DFT results

compound	system	theory	remark	result
CH$_{3}$CH$_{2}$OH* dissociation to CH$_{3}$CH$_{2}$O* and H* on the Ir(111) surface with 1.9 preadsorbed EtCp ligands per nm²	1.61 nm² surface supercell	optB88-vdW//rev-vdW-DF2	the same calculation in rev-vdW-DF2 missed its lab check on clean surfaces' barriers	activation energy from the adsorbed reactant 0.77 eV; reverse barrier height, E$_{b}$,rev, from products at infinite separation on the surface 0.55 eV
a-HfO$_{2}$ on a-In$_{3}$GaZn$_{2}$O$_{8}$	O atom (bonded to 1 H at 0.98 Å, 1 Zn at 1.99 Å and 1 Hf at 2.12 Å; bonded to the added H; 0.1 Å into the amorphous HfO2 from the interface) at an O vacancy with added 2 H (charge +4; at the interface) in a stack	PBEsol ΔSCF on HSE06 geometries	atoms' shifts narrowly missed their lab check; one small model of the interface; includes a wider rearrangement of the stack; the passivant doesn't stay bonded at the defect	O 1s core-electron binding energy shift (ΔCEBE), zeroed at the interior average of the amorphous HfO$_{2}$ film without the defect 1.99 eV; O 1s initial-state shift with respect to the average binding energy in the interior of the amorphous HfO$_{2}$ without the defect 1.61 eV; O 1s final-state shift, referenced to the mean peak position in the interior of the pristine amorphous HfO$_{2}$ 0.38 eV